DFT results

Within PBEsol (partly with r2SCAN force constants) + T-matrix and Boltzmann transport, Sc on C's site in 3C-SiC (space group F-43m) (charge +3, Sc relaxed off the site, like an interstitial beside a vacancy, no free-carrier scattering, 1e20 defects/cm³) (remark: the same calculation in r2SCAN missed its lab check on dopants that give free carriers; the defect's scattering is probably a little low; from a small supercell, whose images affect the defect strongly) is found to have a lattice thermal conductivity at 300 K with defect scattering from force-constant changes only of 168 W/m·K.